Simulation summary

Crystal; System; Functional; Remark; C_Q (e²qQ/h) of ¹⁷O [MHz]; Quadrupolar asymmetry
amorphous InGaZnO4 (cooled at 270 K/ps); "O atom (bonded to 2 Ga and 1 Zn; 3.98 Å from the defect) at an O vacancy holding two H (charge +2; as one H on metal and a hydroxyl; the missing O was bonded to 2 In, 1 Ga and 1 Zn; nearest metals Ga at 1.7 Å, Zn at 2.2 Å, In at 2.3 Å, In at 2.3 Å and In at 3.7 Å)"; DFT-r2SCAN; "such values missed their lab check; a learned potential made the glass"; 5.82; 0.36